Ta2W3Mn [R-3m], on the lattice of Ta2V3Mn
functional: r²SCAN
lowest zone-centre optic mode frequency (negative when imaginary): 124.8 1/cm

HgTl₂PbBr₄ [C2/m, #12], -2.25% biaxial strain in the (010) plane
functional: LDA
computed band gap: 1.81 eV

SrCaZnGa [F4̄3m, #216]
functional: OFR2
volume per atom: 25.8 A^3/atom

strontium thioaluminate [I422, #97], -1.6% biaxial strain in the (110) plane
functional: GGA-PBEsol
lowest zone-centre optic mode frequency (negative when imaginary): 60.42 1/cm
direction-averaged optical dielectric constant: 4.914
orientationally averaged refractive index in the long-wavelength limit: 2.217

Ga₃AlBSb₅ [R3m, #160]
functional: GGA-PBEsol
volume per atom: 26.5 A^3/atom

La2O3 [P-3m1], at 8 GPa
functional: GGA-PBEsol
lowest zone-centre optic mode frequency (negative when imaginary): 114.4 1/cm
direction-averaged optical dielectric constant: 5.006
orientationally averaged refractive index in the long-wavelength limit: 2.237
double refraction (ne − no): -0.003
experiment: La2O3 (P-3m1) at ambient pressure: electronic permittivity 4 (refractive index squared), refractive index 1.89 (at 2000 nm)

Cu₃ZnAl₂ [P4/mmm, #123]
functional: HSE
lowest zone-centre optic mode frequency (negative when imaginary): 105.6 1/cm

BaIn₂Ga₂ [I4/mmm, #139], at 6 GPa
functional: HSE
lowest zone-centre optic mode frequency (negative when imaginary): 28.01 1/cm

LiCuHfBr6 [R3], +0.75% shear strain between [1-100] and [0001]
functional: PET-OMat-S+D3(BJ) (machine-learned potential)
remark: without LO-TO splitting
top zone-centre optical mode: 257 1/cm

Hf₃VP₄ [P3m1, #156]
functional: r2SCAN+rVV10
volume per atom: 17.1 A^3/atom

RbSnAs [P3m1, #156]
functional: LMBJ
conduction-band effective mass: 0.14 m0

TiCuAl₆ [P4/mmm, #123]
functional: r²SCAN
cell length a: 3.901 Å
unit cell dimension c: 7.959 Å
density: 3.746 g cm⁻³
mean NN distance: 2.753 Å

MgLiCuSnS4 [I-4]
functional: r²SCAN
volume per atom: 21.3 A^3/atom

Na₂LiSe₃ [Cm, #8]
functional: AK13
remark: doubtful
conduction-band effective mass: 1.41 m0

BaAl2S4 [Ama2]
functional: r²SCAN
volume per atom: 26.4 A^3/atom

V₃B₄ [Immm, #71]
functional: AM05
density of states within about 0.2 eV of the Fermi energy: 0.408 states/eV per atom